Calculated properties

Crystal	Theory	Result
B-type NiSi$_2$ contact to 2.5 × 10²⁰ cm⁻³ doped Si	GGA-PBEsol	work of separation 2.64 J/m²; Fermi level's depth in the slab's own bands 0.00 eV
Pt/H/GaAs(110)	GGA-PBEsol	work of separation 3.00 J/m²
type-B CoSi$_2$ on silicon doped at 1.5 × 10²⁰ cm⁻³ with boron occupying 1/3 of the sites in plane 0	our DFT code (PBE)	work of separation 2.88 J/m²; Fermi level's depth in the slab's own bands 0.00 eV; log10 of the n-type contact resistivity -8.30 Ω cm²; log10 of the p-type contact resistivity -8.80 Ω cm²
Ru (10-12) twin with Nb	GGA-PBE	work of separation 5.44 J/m²; embrittling potency -0.040 eV per solute; segregation energy of the least bound solute -0.700 eV; boundary expansion 0.532 Å
Ag contact on Ge(110) with 3 monolayers of AlAs in between	GGA-PBEsol	work of separation 1.84 J/m²
ZrN/1.8 nm HfO$_2$/0.7 nm SiO$_2$ gate stack (oxygen plane: 3 N, contact plane: 4 Hf, 2nd plane: 2 C)	GGA-PBEsol	work of separation 8.51 J/m²
TiN-gated stack of 2.1-nm-thick HfO$_2$ on 0.5-nm-thick SiO$_2$ containing 1 oxygen-plane N, 4 contact-plane Hf and 2 second-plane vacancies	PBEsol rigid separation	work of separation 5.64 J/m²
Rh contact on Si(110) with 1 monolayers of ZnS in between	GGA-PBEsol	work of separation 2.16 J/m²; pinning slope S 0.17
Σ5(210) grain boundary in copper with co-segregated carbon and niobium	our DFT code (PBE)	work of separation 2.69 J/m²; segregation energy -1.55 eV per solute; boundary expansion 1.02 Å
A-type IrSi$_2$/Si (Pt first, 2/3 Al in plane 0, doping 3 × 10²⁰ cm⁻³)	our DFT code (PBE)	work of separation 1.95 J/m²; Fermi level's depth in the slab's own bands 0.00 eV; log10 of the p-type contact resistivity -9.13 Ω cm²
BO$_2$-terminated Ir/BaZrO$_3$ interface at −2% strain with Ti in the interfacial region of the oxide	GGA-PBEsol	work of separation 3.33 J/m²
Σ5(210) grain boundary in copper with co-segregated boron and calcium	VASP (PBEsol)	work of separation 2.61 J/m²; segregation energy -1.54 eV per solute; boundary expansion 1.09 Å
Zr$_3$Si$_5$ on silicon doped at 2.5 × 10²⁰ cm⁻³ with gallium occupying 3/3 of the sites in plane 1	our DFT code (LDA)	work of separation 3.00 J/m²; Fermi level's depth in the slab's own bands 0.00 eV; log10 of the n-type contact resistivity -9.05 Ω cm²; log10 of the p-type contact resistivity -8.89 Ω cm²
Σ11(113) grain boundary in copper with segregated zirconium	our DFT code (PBE)	work of separation 2.91 J/m²; segregation energy -0.568 eV per solute; embrittling potency -0.194 eV per solute; segregation energy of the least bound solute -0.568 eV
Cu Σ5(310) GB with Ti	VASP (PBEsol)	work of separation 3.60 J/m²; segregation energy -0.941 eV per solute; segregation energy of the least bound solute -0.941 eV
high-k/metal gate stack of TiC, 1.8 nm HfO$_2$ and 0.7 nm interfacial SiO$_2$ whose cap plane contains 1 Sc, oxygen plane 3 N and contact plane 4 Hf	GGA-PBEsol	work of separation 8.51 J/m²